Computed values

Compound; Symmetry; System; Theory; Remark; Result
a-InZnO (In:Zn = 2:1); -; "O atom (neighbours Zn at 1.99 Å (which has 4 O), In at 2.09 Å (6 O), In at 2.11 Å (4 O), In at 2.22 Å (6 O); 3.51 Å from the defect) at an O vacancy (charge 0; the missing O was bonded to 3 In; nearest metals In at 1.7 Å, In at 2.1 Å, In at 3.4 Å, In at 3.6 Å and In at 3.8 Å)"; HSE06 on r²SCAN geometries; "such values missed their lab check; a learned potential made the glass; it may ionize in a larger cell"; "¹⁷O C_Q 3.25 MHz; asymmetry parameter η of the electric field gradient tensor 0.73"
zinc-blende CdTe; F4̄3m; cadmium vacancy, charge -2, atom: Te with 3 Cd at 2.78 Å, 2.6 Å from the defect; PBEsol ΔSCF on r²SCAN geometries; such values missed their lab check, which had only other elements; Te 3d XPS chemical shift relative to the defect-free host -0.88 eV
α-cristobalite SiO2(101) with 4.9 single silanols per nm²; -; "band of the skeletal bend at O bonded to C and Ru (mixed with the skeletal bend at Ru bonded to four O; one mode per cell) at the reacting site after the step O-Ru(C5H5)* + HCOOH → O-Ru(O2CH)* + CpH (earlier: RuCp2 binds at O-H and loses Cp as CpH), 1.6 nm² cell"; r²SCAN+rVV10; the product may have lower forms; weight of the assigned motion in the band 59 %
bare (101̄0) face of GaN; -; "C atom (bonded to 3 H and N; one of 2 alike) of intact adsorbed HNMe2, surface coverage 1.01 nm⁻²"; HSE06 ΔSCF on r²SCAN+rVV10 geometries; not checked against measurements; C 1s CLS referenced to C bonded to 3 H and N in free HNMe2 molecule 0.10 eV
chromium at the sigma-3 (110) CSL twist boundary of body-centred cubic Mo; -; one impurity atom per 0.84 nm²; RPBE; the same calculation in r2SCAN missed its lab check; min E_seg vs. substitutional solute in bulk Mo (E_seg < 0: segregation favored) -0.05 eV
Ti₂CN; I4₁/amd; vacancy-assisted iridium migration, ordered compound, not a random alloy, X_Ti–V_Ti pair (X = migrating atom); DFT-r2SCAN; -; "Bader charge on Ir in the most stable configuration 0.79 e; local magnetic moment on Ir in the most stable configuration 0 Bohr magnetons; defect-induced volume change upon relaxation, lowest-energy state -1.2 Å^3; minimum Ir-C distance in the ground state 2.03 Å; minimum Ir-N distance in the ground state 2.15 Å"
aqueous complexation reaction [Rh(NH₃)₄(H₂O)₂]3+ + NH₃ = [Rh(NH₃)₅(H₂O)]3+ + H₂O; -; -; ωB97M-V/C-PCM//B3LYP-D4 with no outer waters; the same calculation in ωB97M-V/SMD missed its lab check; log₁₀ K_bind (25 °C) 11.0
Al₂O₃ on In₀.₅Ga₀.₅As(001) with As termination; -; "As atom (bonded to 1 O at 1.79 Å, 1 Ga at 2.56 Å and 1 In at 2.70 Å; bonded to the added O; 0.9 Å into the In0.5Ga0.5As from the interface) at an As dangling bond (backed by one As, one Ga and one In) with O in place of the As (charge 0; 1.5 Å into the In0.5Ga0.5As from the interface) in a stack"; HSE06 ΔSCF; "atoms' shifts narrowly missed their lab check; one small model of the interface; the alloy is an ordered stand-in"; shift in the arsenic 3d core-electron binding energy from its mean inside the pristine In₀.₅Ga₀.₅As 0.38 eV
a-InZnO (In:Zn = 5:1); -; "In atom (bonded to 5 O; 3.97 Å from the defect) (the lower in coupling of 2 such) at an O vacancy holding one H (charge +1; as H on metal; the missing O was bonded to 3 In and 1 Zn; nearest metals In at 1.8 Å, In at 2.0 Å, Zn at 2.2 Å, In at 2.4 Å and In at 3.4 Å)"; LAK on r²SCAN geometries; "such values missed their lab check, which had only other elements; a learned potential made the glass; includes a lasting rearrangement of the glass"; ¹¹⁵In quadrupole coupling C_Q (eQV_zz/h) -188 MHz
amorphous form of In₂O₃; -; "O atom (of a hydroxyl; neighbours In at 2.21 Å (which has 5 O), In at 2.30 Å (5 O), In at 2.37 Å (6 O); H at 0.988 Å; 0.99 Å from the defect) at interstitial H (charge -1; as a hydroxyl; nearest metals In at 2.3 Å, In at 2.6 Å, In at 2.7 Å, In at 2.9 Å and In at 3.0 Å)"; LAK on r²SCAN geometries; "such values missed their lab check; a learned potential made the glass; metals trap two of the electrons, and in HSE06 such forms are almost never as stable as charge +1; includes a lasting rearrangement of the glass"; "¹⁷O C_Q -6.35 MHz; asymmetry parameter η of the electric field gradient tensor 0.38"
In-Ga-Zn oxide (amorphous, 2:3:1 metal atomic ratio); -; "In atom (with a share of the trapped electrons; neighbours O at 2.06, 2.14 and 2.15 Å; nearest metal In at 2.84 Å; 1.44 Å from the defect) at an O vacancy (charge 0; the missing O was bonded to 3 In; nearest metals In at 1.4 Å, In at 2.1 Å, In at 2.2 Å, Ga at 3.1 Å and Zn at 3.3 Å)"; r²SCAN ΔSCF; "not checked against measurements; a learned potential made the glass"; In 3d XPS binding energy shift vs. the mean over In atoms in the defect-free film -0.54 eV
gas-phase reaction NbCl5(NCMe) → NbCl5 + MeCN; -; NCMe: acetonitrile; a collision-limit estimate on ωB97M-V//PBE0-D3(BJ); not checked against measurements; "upper-bound log10 k(p→∞) at 200 °C, with k in s⁻¹ 9.7; upper-bound log10 k(p→∞) at 300 °C, with k in s⁻¹ 11.1; upper-bound log10 k(p→∞) at 400 °C, with k in s⁻¹ 12.0"
Ru; Fm3̄m; isotropic in-plane tensile strain, (111) orientation, out-of-plane lattice spacing optimized; DFT-r2SCAN; "run without spin, though a magnetic state lies lower at the highest stress; past the first instability in r2SCAN"; "elastic strain energy per atom under a biaxial strain of 15% 843.4 meV per atom; elastic strain energy per atom under a biaxial strain of 16% 919.9 meV per atom"
a-InGaO (In:Ga = 3:1); -; "O atom (bonded to 4 In; 3.04 Å from the defect) at an O vacancy (charge 0; the missing O was bonded to 4 In; nearest metals In at 1.5 Å, In at 2.2 Å, In at 2.2 Å, In at 2.5 Å and In at 3.7 Å)"; HSE06 on r²SCAN geometries; "such values missed their lab check; a learned potential made the glass"; ¹⁷O C_Q -2.00 MHz
In-Ga-Zn oxide (amorphous, 1:3:2 metal atomic ratio); -; nearest metal to an H on metal at an O vacancy holding one H (charge +1); DFT-r2SCAN; "such values missed their lab check; a learned potential made the glass"; "mean abs(C_Q) of ⁶⁷Zn for 4 sites with Zn as that atom 20.8 MHz; 4-site minimum of the magnitude of C_Q = eQV_zz/h for Zn-67 where the atom in question is Zn 17.9 MHz; largest absolute ⁶⁷Zn quadrupole coupling constant C_Q among 4 sites occupied by Zn 23.0 MHz; ⁶⁷Zn C_Q magnitude std. dev. (1σ, 4 Zn sites) 2.2 MHz"
4H-SiC; P63mc; Al on Si's site next to a vacancy of C, in its lowest form at each charge; DFT-HSE06; "its two charges lie on unlike sites or axes; not checked against measurements"; "thermodynamic transition level ε(+1/0) relative to the valence band maximum at a hydrostatic volumetric strain of -1.5% 2.005 eV; thermodynamic transition level ε(+1/0) relative to the valence band maximum at a hydrostatic volumetric strain of +1.5% 2.028 eV; thermodynamic transition level ε(+1/0) relative to the valence band maximum under -2% biaxial strain in the (001) plane 1.673 eV; thermodynamic transition level ε(+1/0) relative to the valence band maximum under +2% biaxial strain in the (001) plane 2.154 eV; defect level E(+1/0) − Ev in the most stable orientation, uniaxially stressed along [100] to -1% strain 1.878 eV; defect level E(+1/0) − Ev in the most stable orientation, uniaxially stressed along [100] to +1% strain 2.019 eV"
bare Co(0001); -; ordered monolayer of the phosphonic acid C18H39O3P (R-PO(OH)2 → RPO3* + H2, R = octadecyl), 3.17 molecules per nm², 1 per cell; r²SCAN+rVV10 on rev-vdW-DF2 geometries; "not checked against measurements; uncertain by about 0.2 μB"; Δμ_spin of the ferromagnetic slab (coated − uncoated) 0.9 μB per molecule
surface reaction CHC(O)CHC(CH)O_ads → CHC(O)CC(CH)O_ads + H_ads on single-crystal Ir(100); -; -; harmonic transition-state theory on r²SCAN+rVV10//rev-vdW-DF2; "the same calculation in rev-vdW-DF2 missed its lab check on barriers; the barrier may be far too high, as the top wasn't joined to the reactant; no saddle, as the path falls straight to the products"; "log10 of the forward rate coefficient in s⁻¹ at 200 °C 8.4; log10 of the forward rate coefficient in s⁻¹ at 300 °C 9.5; log10 of the forward rate coefficient in s⁻¹ at 400 °C 10.3; log10 of the reverse rate constant in s⁻¹ at 300 °C, per site at unit coverages 3.9"
monoclinic HfO₂; P2₁/c; sulfur–tungsten complex (S_O–W_Hf), charge +1, spin 1/2, on the O site with 4 Hf at a mean 2.20 Å, about C1 symmetry, nucleus: W with 6 O at 1.86 to 2.37 Å and 1 S at 2.27 Å, part of the defect and with the most spin; DFT-HSE06; "transition-metal guests' couplings missed their lab check; much of the isotropic part may be the PAW potential's error; the PAW potential made test molecules' isotropic parts too large; the orbital term is left out, and may be large; the isotropic part lacks core polarization; in a test radical the isotropic part was over 25% off the all-electron value"; ¹⁸³W Fermi contact coupling a_iso -164 MHz
tetragonal TiSrO₃; -; titanium-site rhodium, charge 0, spin 1/2, about C1 symmetry, nucleus: O with 1 Rh at 1.93 Å, 1 Ti at 2.02 Å and 3 Sr at 2.65 to 2.75 Å, 1.93 Å from the atom with the most spin; DFT-HSE06; some of the distortion may be the host's own; "oxygen-17 hyperfine interaction tensor eigenvalue closest to zero 8.99 MHz; ¹⁷O HFC principal value Aii (second largest in magnitude) 10.4 MHz; principal component of A(¹⁷O) with the largest absolute value -42.9 MHz; core spin-polarisation contribution to A_iso(¹⁷O) 14.0 MHz"
abstraction MoBr₄(g) + SiCl₃(g) → MoBr₃(g) + SiBrCl₃(g); -; -; ωB97M-V//ωB97X-D3(BJ); this method missed its lab check on activation energies; quartet-path enthalpy barrier at 298 K measured from the separated reactants -34.8 kJ mol⁻¹
AbC AbC parallel bilayer, CdI₂-type ZnBr₂ on SnSe₂; -; site order bottom to top, uppercase = anion, coherently strained layers; rev-vdW-DF2 with spin-orbit coupling; not checked against measurements; "absolute Γ-point VBM position (referenced to the vacuum above) -5.872 eV; layer 1 character of the valence-band maximum (bottom layer = 1) 100 %; layer 2 character of the valence-band maximum (bottom layer = 1) 0.00 %; M-point conduction-band minimum (CBM) measured from the upper-surface vacuum level -5.260 eV; fraction of the CBM probability density in layer 1 from the bottom 97 %; fraction of the CBM probability density in layer 2 from the bottom 3 %"
Li interstitial in a-TeO₂; -; charge: +1, configurational average over supercells; DD-PBE0 on r²SCAN geometries; "not checked against measurements; a learned potential made the glass"; migration barrier over 10 Å from the lowest-energy site 0.98 eV
bromellite (BeO); -; oxygen-site bromine; DFT-HSE06; -; "Br–Be nearest-neighbour bond length for charge +1 2.05 Å; Br dopant offset from the lattice site at q = +1 0.04 Å; Br–Be nearest-neighbour bond length for charge -1 2.03 Å; Br dopant offset from the lattice site at q = -1 0.06 Å"